Calculated properties

transition-state theory on HSE06-D3(BJ)//r2SCAN+rVV10 run on otherwise clean GaAs(111)A-2×2, reaction AsH3(g) + CH3* → AsH2* + CH4(g) (exchange with a surface group; the molecule's H atom bonds to the surface group's C atom, and the rest of the molecule stays on the surface) at a surface Ga atom, H bonded to a neighbouring As, A = 1.66 nm² per cell (remark: not checked against measurements) finished: log10(rate/s⁻¹) per free site from the gas at 1 Torr, 400 °C = -1.0, log10(rate/s⁻¹) per free site from the gas at 1 Torr, 550 °C = -0.4, log10(rate/s⁻¹) per free site from the gas at 1 Torr, 700 °C = 0.1, log10[k(400 °C)/s⁻¹], starting from the adsorbed state = 4.5, log10[k(550 °C)/s⁻¹], starting from the adsorbed state = 5.8, log10[k(700 °C)/s⁻¹], starting from the adsorbed state = 6.7
rev-vdW-DF2 run on I-doped Cu(110) (one substitutional dopant, site 2.5 Å below the surface) (remark: this method missed its lab check on pure metals; metastable, as a structure with a displaced host atom lies lower) finished: substitution energy ΔE_sub (I source: HI gas minus 0.5 H2, Cu sink: solid Cu) = 2.27 eV, energy change on moving the impurity to this site from an equivalent site 3.7 Å below the surface = -0.08 eV
r2SCAN+rVV10 run on clean W(110) surface, surface W atom (bonded to 10 W, and to Cl of the adsorbate; level with the adsorbate-free surface's top heavy atom; one of 3 alike) beside reacted SiMe3Cl (split into C3H9Si (on W) and Cl (on W)), 0.88 nm⁻² coverage (remark: other products may be lower) finished: d_min(W–W) = 2.68 angstrom, largest bond length d(W–W) = 3.19 angstrom, d(W–Cl_ads) = 2.58 angstrom
HSE06 run on Si dangling bond (backed by three N) near the interface of SiO2 on Si3N4 (model 2), in the amorphous Si3N4, 2.3 Å away from interface 1 (remark: one site in one model; this method missed its lab check) finished: a_iso (29Si, atom with the most spin, q = 0) = -1200.6 MHz
r2SCAN+rVV10 run on Mg-doped wurtzite ZnO with Mg on 16.7% of cation sites, (0001) film, biaxial strain ε = +2%, one quasi-random cation arrangement in a Zn40Mg8O48 cell (remark: not checked against measurements) finished: unit-cell edge length a = 3.296 angstrom, unit-cell dimension along the c axis = 5.060 angstrom
r2SCAN+rVV10 run on a-SiBCN containing 8 at.% H (Si28B24N54C8H10 cell), one HF molecule, static, min.-energy site, 1 cell, d(center–nearest atom) = 1.91 Å in pristine glass, min. contact d(H···N) = 1.51 Å (remark: the glass is a bond-switching model; for the intact gas, which may also react with the glass) finished: rigid-host harmonic ω_max of the guest = 2200 cm-1, rigid-host harmonic frequency ω of guest mode 2 (in descending order of frequency) = 1160 cm-1, ω_harm of the guest (3rd highest mode, fixed host) = 1060 cm-1, 4th highest harmonic vibrational wavenumber of the guest in the rigid glass = 260 cm-1, 5th highest harmonic vibrational wavenumber of the guest in the rigid glass = 180 cm-1, 6th highest harmonic vibrational wavenumber of the guest in the rigid glass = 110 cm-1
PBEsol on r2SCAN geometries run on m-phase ZrO2(010) film between TiN(001) contacts, model's 23 Ti atoms bonded to five N and one O in the electrode in a stack (remark: atoms' shifts narrowly missed their lab check; one small model of the interface; the stack has a lower, rebuilt form; the stack's own moments are left out) finished: average initial-state Ti 2p chemical shift from the mean binding energy in the electrode interior = 0.12 eV, minimum initial-state Ti 2p core-level shift relative to the mean line inside the electrode = -0.01 eV, upper end of the range of initial-state Ti 2p XPS shifts relative to the mean line within the electrode = 0.23 eV
HSE06 ΔSCF on r2SCAN+rVV10 geometries run on bare monoclinic HfO2(-111), C atom (bonded to 2 H, C and S) of intact adsorbed EtSH, coverage 0.76 per nm² (remark: its lab check passed, but had no case like this; at best metastable, as a reacted form is lower) finished: C 1s XPS peak position on a binding-energy scale zeroed at the adsorbate-free surface's vacuum level and calibrated with one measured line = 290.99 eV